Relaxed structures from a DFT study of Sn on Si's site next to Zn on Si's site in Si (Fd-3m)

They can include metastable forms and reference structures, such as a clean host or a free molecule. Learned potentials proposed many of the starting structures, and made any amorphous part.

A periodic cell (Si510SnZn, charge -1, net moment 1 μB), relaxed in r2SCAN:
512
Lattice="21.777 0 0 0 0 21.777 0 -21.777 0" pbc="T T T"
Si 2.724 -19.056 0
Si 8.17 -19.053 0.004
Si 13.613 -19.055 -0.001
Si 5.447 -16.33 0.003
Si 10.891 -16.332 -0.001
Si 2.722 -13.608 0.002
Si 8.169 -13.61 0
Si 13.612 -13.611 -0.001
Si 0 -10.891 -0.002
Si 5.446 -10.89 0.005
Si 10.889 -10.888 0.001
Si 16.333 -10.89 -0.001
Si 2.723 -8.174 0.008
Si 8.167 -8.166 0.003
Si 13.61 -8.167 0.001
Si 19.054 -8.169 -0.001
Si -0.002 -5.448 0.004
Si 5.446 -5.445 0.003
Si 10.888 -5.445 0.004
Si 16.332 -5.447 0
Si 2.723 -2.724 0.001
Si 8.167 -2.723 0.003
Si 13.613 -2.724 0.005
Si 19.052 -2.724 0.003
Si 0.001 -0.002 -0.001
Si 5.446 -0.001 0.001
Si 10.896 0 0.008
Si 16.33 -0.001 0.002
Si 1.362 -20.417 1.361
Si 6.806 -20.415 1.363
Si 12.254 -20.414 1.363
Si 17.695 -20.416 1.358
Si 4.084 -17.693 1.361
Si 9.53 -17.691 1.362
Si 14.973 -17.693 1.359
Si 20.416 -17.694 1.358
Si 1.361 -14.973 1.358
Si 6.807 -14.968 1.362
Si 12.25 -14.97 1.361
Si 17.694 -14.972 1.359
Si 20.415 -12.251 1.359
Si 4.084 -12.249 1.361
Si 9.528 -12.248 1.363
Si 14.971 -12.249 1.361
Si 1.359 -9.532 1.363
Si 6.805 -9.526 1.365
Si 12.249 -9.527 1.363
Si 17.692 -9.529 1.361
Si 4.083 -6.806 1.364
Si 9.527 -6.805 1.365
Si 14.97 -6.806 1.363
Si 20.413 -6.808 1.362
Si 1.36 -4.084 1.362
Si 6.805 -4.084 1.365
Si 12.248 -4.083 1.364
Si 17.691 -4.086 1.362
Si 4.083 -1.362 1.362
Si 9.528 -1.361 1.364
Si 14.971 -1.361 1.362
Si 20.415 -1.362 1.361
Si -0.001 -19.054 2.72
Si 5.445 -19.054 2.723
Si 10.891 -19.053 2.722
Si 16.334 -19.055 2.719
Si 2.722 -16.332 2.72
Si 8.169 -16.33 2.721
Si 13.612 -16.332 2.721
Si 19.055 -16.333 2.718
Si 0 -13.611 2.719
Si 5.446 -13.605 2.72
Si 10.889 -13.609 2.722
Si 16.333 -13.611 2.72
Si 2.722 -10.89 2.72
Si 8.167 -10.886 2.724
Si 13.61 -10.888 2.722
Si 19.054 -10.889 2.721
Si -0.002 -8.169 2.721
Si 5.445 -8.164 2.726
Si 10.888 -8.165 2.725
Si 16.331 -8.167 2.722
Si 2.722 -5.444 2.724
Si 8.166 -5.444 2.726
Si 13.608 -5.445 2.724
Si 19.052 -5.447 2.721
Si -0.001 -2.722 2.722
Si 5.444 -2.722 2.725
Si 10.886 -2.722 2.726
Si 16.327 -2.724 2.72
Si 2.722 0 2.723
Si 8.166 0 2.724
Si 13.612 0 2.72
Si 19.054 0 2.72
Si 4.083 -20.415 4.085
Si 9.529 -20.414 4.082
Si 14.969 -20.414 4.078
Si 20.415 -20.416 4.081
Si 1.361 -17.693 4.081
Si 6.807 -17.691 4.08
Si 12.249 -17.691 4.083
Si 17.693 -17.693 4.079
Si 4.083 -14.964 4.075
Si 9.528 -14.969 4.084
Si 14.971 -14.97 4.082
Si 20.415 -14.971 4.079
Si 1.359 -12.247 4.078
Si 6.805 -12.246 4.085
Si 12.249 -12.247 4.084
Si 17.692 -12.249 4.082
Si 4.082 -9.531 4.08
Si 9.525 -9.524 4.087
Si 14.969 -9.527 4.084
Si 20.413 -9.528 4.083
Si 1.359 -6.807 4.082
Si 6.803 -6.8 4.089
Si 12.246 -6.803 4.087
Si 17.691 -6.806 4.084
Si 4.081 -4.082 4.087
Si 9.523 -4.081 4.089
Si 14.968 -4.083 4.085
Si 20.413 -4.086 4.08
Si 1.36 -1.361 4.084
Si 6.804 -1.359 4.087
Si 12.253 -1.36 4.079
Si 17.685 -1.361 4.075
Si 2.721 -19.052 5.443
Si 8.167 -19.053 5.442
Si 13.611 -19.053 5.442
Si 19.052 -19.054 5.44
Si -0.001 -16.33 5.44
Si 5.446 -16.32 5.431
Si 10.888 -16.331 5.444
Si 16.333 -16.332 5.441
Si 2.723 -13.602 5.436
Si 8.167 -13.607 5.444
Si 13.61 -13.609 5.443
Si 19.054 -13.611 5.441
Si -0.002 -10.889 5.442
Si 5.445 -10.884 5.446
Si 10.887 -10.885 5.445
Si 16.331 -10.888 5.443
Si 2.721 -8.173 5.437
Si 8.164 -8.162 5.449
Si 13.608 -8.165 5.445
Si 19.053 -8.166 5.444
Si -0.002 -5.445 5.441
Si 10.884 -5.442 5.448
Si 16.329 -5.445 5.444
Si 2.721 -2.72 5.448
Si 13.606 -2.722 5.446
Si 19.042 -2.724 5.431
Si 5.443 0.001 5.449
Si 10.896 0.001 5.436
Si 16.324 -0.001 5.436
Si 21.774 0.001 5.443
Si 5.442 -5.439 5.451
Si 8.162 -2.72 5.451
Si 1.364 -20.419 6.806
Si 6.808 -20.411 6.804
Si 12.251 -20.414 6.803
Si 17.68 -20.414 6.792
Si 4.086 -17.676 6.786
Si 9.528 -17.692 6.805
Si 14.97 -17.691 6.802
Si 20.414 -17.692 6.8
Si 1.359 -14.959 6.793
Si 6.806 -14.968 6.803
Si 12.248 -14.969 6.804
Si 17.693 -14.971 6.803
Si 4.083 -12.247 6.805
Si 9.527 -12.246 6.806
Si 14.97 -12.248 6.805
Si 20.413 -12.248 6.802
Si 1.359 -9.529 6.803
Si 6.803 -9.521 6.81
Si 12.246 -9.524 6.807
Si 17.691 -9.527 6.804
Si 4.078 -6.814 6.797
Si 9.52 -6.798 6.812
Si 14.967 -6.805 6.805
Si 20.414 -6.806 6.805
Si 1.356 -4.086 6.804
Si 6.792 -4.07 6.821
Si 12.244 -4.081 6.81
Si 17.69 -4.085 6.803
Si 4.08 -1.359 6.812
Si 9.538 -1.356 6.795
Si 14.968 -1.361 6.804
Si 20.397 -1.364 6.786
Si 5.441 -19.034 8.145
Si 2.723 -16.313 8.144
Si 21.754 -2.719 8.144
Si 19.035 -0.001 8.144
Si -0.002 -19.053 8.159
Si 10.891 -19.053 8.165
Si 16.328 -19.053 8.162
Si 8.167 -16.329 8.165
Si 13.611 -16.33 8.163
Si 19.054 -16.332 8.163
Si -0.001 -13.606 8.163
Si 5.446 -13.607 8.165
Si 10.888 -13.607 8.165
Si 16.332 -13.61 8.164
Si 2.722 -10.886 8.166
Si 8.166 -10.884 8.167
Si 13.608 -10.886 8.166
Si 19.052 -10.889 8.163
Si -0.002 -8.168 8.165
Si 5.442 -8.158 8.171
Si 10.884 -8.162 8.168
Si 16.329 -8.166 8.165
Si 2.723 -5.455 8.155
Si 8.157 -5.435 8.175
Si 13.606 -5.444 8.166
Si 19.051 -5.445 8.165
Si 5.433 -2.709 8.192
Si 10.881 -2.72 8.171
Si 16.329 -2.723 8.165
Si 2.721 0.001 8.175
Si 8.18 -0.001 8.152
Si 13.608 0 8.166
Si 4.105 -20.398 9.504
Si 9.528 -20.411 9.524
Si 14.97 -20.415 9.526
Si 20.388 -20.416 9.499
Si 1.361 -17.668 9.499
Si 6.808 -17.693 9.524
Si 12.252 -17.691 9.525
Si 17.689 -17.691 9.524
Si 4.085 -14.969 9.524
Si 9.529 -14.968 9.526
Si 14.97 -14.968 9.525
Si 20.413 -14.967 9.524
Si 1.361 -12.248 9.526
Si 6.805 -12.246 9.527
Si 12.247 -12.246 9.527
Si 17.691 -12.248 9.525
Si 4.081 -9.523 9.529
Si 9.522 -9.521 9.53
Si 14.968 -9.526 9.527
Si 20.413 -9.53 9.525
Si 1.356 -6.806 9.525
Si 6.792 -6.788 9.541
Si 12.243 -6.8 9.529
Si 17.69 -6.808 9.526
Si 4.045 -4.08 9.529
Si 9.511 -4.07 9.54
Si 14.967 -4.084 9.527
Si 20.414 -4.086 9.524
Si 1.34 -1.382 9.503
Si 12.245 -1.359 9.529
Si 17.691 -1.363 9.524
Si 6.807 -1.322 9.525
Si 2.728 -19.023 10.839
Si 21.743 -0.005 10.839
Si 5.459 -21.722 10.873
Si 13.61 -19.054 10.888
Si 19.049 -19.053 10.881
Si 8.187 -19.034 10.892
Si -0.001 -16.328 10.881
Si 5.446 -16.333 10.886
Si 10.901 -16.32 10.886
Si 16.329 -16.33 10.886
Si 2.723 -13.609 10.886
Si 8.167 -13.607 10.887
Si 13.612 -13.605 10.886
Si 19.053 -13.607 10.886
Si 0 -10.887 10.888
Si 5.444 -10.885 10.888
Si 10.886 -10.884 10.888
Si 16.327 -10.89 10.886
Si 2.721 -8.161 10.89
Si 8.161 -8.158 10.89
Si 13.606 -8.164 10.888
Si 19.043 -8.179 10.886
Si 21.755 -5.465 10.892
Si 5.432 -5.416 10.901
Si 10.881 -5.439 10.89
Si 16.329 -5.445 10.887
Si 2.662 -2.732 10.876
Si 8.14 -2.709 10.9
Si 13.607 -2.722 10.888
Si 19.054 -2.724 10.886
Si 10.884 0.001 10.89
Si 16.331 -0.001 10.886
Si 1.285 -20.341 12.127
Zn 4.282 -1.558 12.05
Si 6.828 -20.398 12.227
Si 12.248 -20.415 12.249
Si 17.693 -20.417 12.246
Si 4.085 -17.696 12.247
Si 9.546 -17.676 12.246
Si 14.971 -17.693 12.248
Si 20.401 -17.68 12.243
Si 1.362 -14.971 12.246
Si 6.808 -14.969 12.248
Si 12.257 -14.964 12.249
Si 17.687 -14.965 12.246
Si 4.083 -12.248 12.249
Si 9.528 -12.247 12.25
Si 14.971 -12.249 12.248
Si 20.416 -12.25 12.248
Si 1.36 -9.526 12.249
Si 12.253 -9.531 12.25
Si 17.686 -9.535 12.249
Si 14.968 -6.806 12.25
Si 20.398 -6.824 12.246
Si 1.342 -4.105 12.228
Si 17.691 -4.086 12.248
Si 14.97 -1.362 12.249
Si 20.417 -1.363 12.247
Si 6.803 -9.523 12.251
Si 4.08 -6.797 12.252
Si 9.536 -6.814 12.254
Si 6.803 -4.08 12.287
Si 12.245 -4.082 12.251
Si 9.52 -1.359 12.252
Si 10.889 -19.052 13.611
Si 16.333 -19.056 13.608
Si 5.493 -19.023 13.604
Si 21.764 -19.042 13.594
Si 2.728 -16.331 13.605
Si 8.188 -16.313 13.609
Si 13.612 -16.332 13.61
Si 19.046 -16.324 13.607
Si 0.001 -13.611 13.608
Si 5.446 -13.609 13.609
Si 10.896 -13.602 13.61
Si 16.33 -13.608 13.61
Si 2.722 -10.887 13.61
Si 8.166 -10.886 13.61
Si 13.612 -10.89 13.61
Si 19.054 -10.89 13.61
Si -0.002 -8.167 13.611
Si 5.442 -8.161 13.611
Si 10.895 -8.173 13.612
Si 16.324 -8.174 13.61
Si 8.177 -5.455 13.609
Si 19.035 -5.466 13.609
Si 2.721 -5.434 13.611
Si 13.608 -5.444 13.61
Si 21.743 -2.771 13.605
Si 10.884 -2.72 13.611
Si 16.331 -2.724 13.609
Sn 2.764 -0.048 13.568
Si 8.157 0.001 13.611
Si 13.609 0 13.61
Si 19.053 -0.005 13.605
Si 5.456 -2.732 13.67
Si 9.526 -20.419 14.968
Si 14.972 -20.417 14.971
Si 20.425 -20.427 14.961
Si 4.205 -20.341 15.047
Si 1.372 -17.703 14.96
Si 6.833 -17.668 14.971
Si 12.252 -17.693 14.972
Si 17.697 -17.697 14.969
Si 4.086 -14.971 14.971
Si 9.54 -14.959 14.973
Si 14.974 -14.973 14.971
Si 20.419 -14.975 14.968
Si 17.695 -12.252 14.971
Si 1.362 -12.25 14.971
Si 6.806 -12.248 14.972
Si 12.254 -12.247 14.973
Si 4.083 -9.525 14.972
Si 9.529 -9.529 14.974
Si 14.969 -9.532 14.973
Si 20.416 -9.529 14.971
Si 1.364 -6.803 14.968
Si 6.807 -6.806 14.976
Si 12.251 -6.807 14.974
Si 17.68 -6.818 14.974
Si 4.104 -4.105 14.991
Si 9.529 -4.086 14.976
Si 14.97 -4.084 14.972
Si 20.389 -4.111 14.972
Si 6.829 -1.382 14.992
Si 12.248 -1.361 14.972
Si 17.693 -1.364 14.971
Si 1.281 -1.482 15.051
Si 8.174 -19.053 16.334
Si 13.613 -19.054 16.333
Si 19.063 -19.062 16.325
Si 2.738 -19.042 16.346
Si 0.008 -16.341 16.325
Si 5.451 -16.328 16.333
Si 10.893 -16.33 16.333
Si 16.336 -16.336 16.331
Si 2.724 -13.611 16.331
Si 8.17 -13.606 16.334
Si 13.613 -13.611 16.332
Si 19.058 -13.614 16.331
Si 0 -10.89 16.333
Si 5.445 -10.887 16.333
Si 10.891 -10.889 16.334
Si 16.334 -10.891 16.332
Si 2.721 -8.167 16.334
Si 8.167 -8.168 16.334
Si 13.611 -8.169 16.334
Si 19.052 -8.17 16.333
Si -0.002 -5.451 16.334
Si 10.891 -5.445 16.334
Si 16.328 -5.448 16.334
Si 13.61 -2.722 16.333
Si 19.049 -2.729 16.334
Si 10.89 0.001 16.335
Si 16.333 -0.002 16.331
Si 21.761 -0.016 16.348
Si 5.44 -5.465 16.354
Si 2.727 -2.771 16.366
Si 8.188 -2.719 16.355
Si 5.494 -0.005 16.366
Si 1.372 -20.427 17.685
Si 6.834 -20.416 17.721
Si 12.252 -20.416 17.694
Si 17.697 -20.419 17.691
Si 4.09 -17.68 17.708
Si 9.532 -17.692 17.695
Si 14.974 -17.694 17.693
Si 20.422 -17.7 17.687
Si 1.364 -14.975 17.69
Si 6.808 -14.967 17.696
Si 12.253 -14.971 17.695
Si 17.697 -14.975 17.692
Si 14.973 -12.251 17.694
Si 20.416 -12.252 17.693
Si 4.084 -12.249 17.694
Si 9.53 -12.248 17.696
Si 1.361 -9.529 17.694
Si 6.807 -9.53 17.696
Si 12.25 -9.528 17.696
Si 17.693 -9.531 17.695
Si 4.086 -6.824 17.711
Si 9.528 -6.806 17.695
Si 14.97 -6.808 17.696
Si 20.414 -6.81 17.695
Si 1.361 -4.111 17.721
Si 6.809 -4.086 17.695
Si 12.252 -4.086 17.697
Si 17.689 -4.087 17.696
Si 4.085 -1.363 17.692
Si 9.547 -1.364 17.712
Si 14.971 -1.362 17.694
Si 20.4 -1.367 17.71
Si 0.007 -19.062 19.046
Si 19.059 -16.337 19.05
Si 5.451 -19.053 19.06
Si 10.893 -19.054 19.057
Si 16.336 -19.056 19.052
Si 2.725 -16.324 19.063
Si 8.169 -16.332 19.055
Si 13.614 -16.333 19.054
Si 0.001 -13.614 19.051
Si 5.447 -13.607 19.057
Si 10.891 -13.611 19.055
Si 16.335 -13.613 19.053
Si 2.722 -10.89 19.055
Si 8.169 -10.889 19.057
Si 13.612 -10.889 19.055
Si 19.055 -10.892 19.054
Si -0.001 -8.17 19.057
Si 5.446 -8.179 19.067
Si 10.888 -8.166 19.056
Si 16.333 -8.169 19.055
Si 2.723 -5.466 19.074
Si 8.167 -5.445 19.058
Si 13.611 -5.447 19.057
Si 19.054 -5.447 19.055
Si -0.002 -2.729 19.06
Si 5.446 -2.724 19.055
Si 10.901 -2.724 19.067
Si 16.33 -2.724 19.057
Si 2.727 -0.005 19.056
Si 8.188 -0.001 19.074
Si 13.612 0 19.056
Si 19.045 -0.004 19.065
Si 4.086 -20.417 20.416
Si 9.54 -20.414 20.429
Si 14.974 -20.416 20.414
Si 20.419 -20.419 20.412
Si 1.364 -17.697 20.412
Si 6.809 -17.691 20.421
Si 12.253 -17.693 20.416
Si 17.697 -17.695 20.412
Si 4.086 -14.965 20.422
Si 9.53 -14.971 20.416
Si 14.974 -14.972 20.415
Si 20.417 -14.975 20.412
Si 1.361 -12.252 20.414
Si 17.694 -12.252 20.415
Si 6.807 -12.248 20.419
Si 12.25 -12.249 20.417
Si 4.083 -9.535 20.424
Si 9.528 -9.527 20.418
Si 14.971 -9.529 20.417
Si 20.415 -9.531 20.416
Si 1.359 -6.818 20.429
Si 6.806 -6.807 20.419
Si 12.248 -6.806 20.418
Si 17.693 -6.808 20.416
Si 4.085 -4.086 20.418
Si 9.529 -4.085 20.419
Si 14.97 -4.086 20.419
Si 20.413 -4.087 20.42
Si 1.361 -1.364 20.416
Si 6.808 -1.363 20.418
Si 12.257 -1.361 20.424
Si 17.686 -1.364 20.423
Si 19.058 -19.056 21.773
Si 0.001 -16.336 21.773
Si 16.335 -16.334 21.774
Si 19.056 -13.613 21.774
